Q: What does r²SCAN+rVV10 give for cubic ScS(100) on a cubic HoAs(100) substrate?
A: The work of separation is 0.763 J/m², the shortest distance across is 2.87 Å and the contact potential is -1.28 eV.

Q: What does r²SCAN+rVV10 give for tetragonal SrNb4O6(001) on a tetragonal MnPt(001) substrate?
A: The work of separation is 1.87 J/m², the shortest distance across is 2.14 Å and the contact potential is -1.71 eV.

Task: estimate the r²SCAN+rVV10 result for orthorhombic LaOS(111) on a tetragonal LaOF(101) substrate, coincidence cell 3.
Answer: work of separation 0.815 J/m², shortest distance across 2.33 Å and interface dipole -0.370 eV

Q: What does r²SCAN+rVV10 give for hexagonal BN(0001) on a hexagonal Si3N4(10-10) substrate?
A: The work of separation is 0.556 J/m², the shortest distance across is 2.00 Å and the interface dipole is -1.70 eV.